Computed values

Crystal	Case	Theory	Remark	Result
reaction Rh(cod)(Cp)* + H* → Rh(cod)* + CpH* on Rh(111)	cod: 1,5-cyclooctadiene	harmonic transition-state theory on r2SCAN+rVV10//rev-vdW-DF2	the same calculation in rev-vdW-DF2 missed its lab check on barriers; the path may rise further; only an estimate, as no saddle converged; the slab's lower magnetic state isn't used	log₁₀(k1/s⁻¹), forward step, per site with θ = 1 for each adsorbed reactant, T = 200 °C 1.6; log₁₀(k1/s⁻¹), forward step, per site with θ = 1 for each adsorbed reactant, T = 300 °C 3.6; log₁₀(k1/s⁻¹), forward step, per site with θ = 1 for each adsorbed reactant, T = 400 °C 4.9; lg(k_rev/s⁻¹) at 300 °C, site-normalised, unit coverages -8.4
CNH* → NH* + C* on Mo(111)	-	harmonic transition-state theory on RPBE//rev-vdW-DF2	-	log10(k1/s⁻¹), forward step, T = 200 °C 7.2; log10(k1/s⁻¹), forward step, T = 300 °C 8.2; log10(k1/s⁻¹), forward step, T = 400 °C 8.9; lg(k_rev/s⁻¹) at 300 °C, site-normalised, unit coverages 5.0
CH3C(C)C(C)CH* → CH3CC* + CHCC* on Ru(10-11)	-	harmonic transition-state theory on optB88-vdW//rev-vdW-DF2	the same calculation in rev-vdW-DF2 missed its lab check on barriers	log10(k1/s⁻¹), forward step, T = 200 °C 5.2; log10(k1/s⁻¹), forward step, T = 300 °C 6.6; log10(k1/s⁻¹), forward step, T = 400 °C 7.7; lg(k_rev/s⁻¹) at 300 °C, site-normalised, unit coverages 1.8
reaction dmap* + HI* → Hdmap* + I* on Ni(111)	Hdmap: 1-dimethylamino-2-propanol, dmap: 1-dimethylamino-2-propoxide	harmonic transition-state theory on rev-vdW-DF2	this method missed its lab check on barriers; the path may rise further; only an estimate, as no saddle converged	log₁₀(k1/s⁻¹), forward step, per site with θ = 1 for each adsorbed reactant, T = 200 °C 6.7; log₁₀(k1/s⁻¹), forward step, per site with θ = 1 for each adsorbed reactant, T = 300 °C 7.8; log₁₀(k1/s⁻¹), forward step, per site with θ = 1 for each adsorbed reactant, T = 400 °C 8.5; lg(k_rev/s⁻¹) at 300 °C, site-normalised, unit coverages -1.9
the reaction CN* → C* + N* on Ir(211)	-	harmonic transition-state theory on RPBE//rev-vdW-DF2	-	log10(k1/s⁻¹), forward step, T = 200 °C 1.1; log10(k1/s⁻¹), forward step, T = 300 °C 3.2; log10(k1/s⁻¹), forward step, T = 400 °C 4.7; lg(k_rev/s⁻¹) at 300 °C, site-normalised, unit coverages 0.7